Calculated properties

Mg2PdSi (space group P63/mmc) by r2SCAN => mean imaginary part of the interband dielectric function from 800 to 2500 nm 11